First-principles data

When substitutional N on the O site (N_O) in C19H13BrO3S (P-1) (crystallographic site 2i, (x, y, z) = (0.28, 0.72, 0.01)) is calculated with r2SCAN+rVV10 with HSE06 band edges, the zero phonon line (electron capture at charge 0) is 2.03 eV, the relaxation energy (electron capture at charge 0) is 0.23 eV, the mean phonon energy (electron capture at charge 0) is 119 meV, the classical barrier to nonradiative capture (electron capture at charge 0) is 3.52 eV, the emission peak if radiative (electron capture at charge 0) is 1.80 eV and the emission width at 300 K (electron capture at charge 0) is 0.39 eV.